1. TiSnF₈, 2D form, under an in-plane biaxial strain of +1%: PBE conduction band minimum below the vacuum level 6.70 eV